{"formula": "FeAg₄Pd₂Cu₂", "sg": "Cm", "xc": "MACE-MPA-0 (machine-learned potential)", "volume [Å³/atom]": 15.5}
{"formula": "ordered Cd₀.₂Zn₀.₈S₀.₄Se₀.₆", "sg": "Imm2", "xc": "HSE06", "volume [Å³/atom]": 22.9}
{"formula": "Cu₂VSeS₃", "sg": "Cm", "xc": "r²SCAN+D3(BJ)", "volume [Å³/atom]": 20.8}
{"formula": "TaNiGe", "sg": "Pnma", "xc": "PET-OMat-S (machine-learned potential)", "volume [Å³/atom]": 14.3}
{"formula": "Mg₂Co₃Ga", "sg": "P6₃/mmc", "xc": "PBEsol", "volume [Å³/atom]": 13.4}
{"formula": "Ni₆SbTe₂", "sg": "I4mm", "xc": "r2SCAN", "volume [Å³/atom]": 15.2}
{"formula": "ordered Ba₁.₅Sr₀.₅CuO₃", "sg": "C2", "xc": "r2SCAN", "volume [Å³/atom]": 16.5}
{"formula": "ordered Hf₁.₂₅Zr₀.₇₅S", "sg": "Cm", "xc": "PET-OMat-S (machine-learned potential)", "volume [Å³/atom]": 19.8}
{"formula": "FeCoNi₃", "sg": "I4mm", "xc": "r2SCAN", "volume [Å³/atom]": 10.8}
{"formula": "CsAcS2", "sg": "R-3m", "xc": "HSE06", "volume [Å³/atom]": 35.1}
{"formula": "Cs2SrPb2Se4", "sg": "C2/m", "xc": "PBEsol", "volume [Å³/atom]": 35.3}
{"formula": "CaCu₂SiSe₃Te", "sg": "Cm", "xc": "PET-OMat-S (machine-learned potential)", "volume [Å³/atom]": 24.7}